Simulation summary

## an extra Ar atom in amorphous WSi2, in one cell, at the highest saddle of the easiest endless path, with nearby atoms Si 2.39, W 2.39, Si 2.80 Å away
r2SCAN results
remark: a learned potential made the glass; no mode is imaginary here, as the unstable one also moves the host
lowest of the three Ar vibrational frequencies with host atoms fixed: 156 cm-1
vibrational wavenumber of Ar in the frozen host (intermediate of three modes): 252 cm-1
highest of the three normal-mode frequencies of argon in a rigid host: 315 cm-1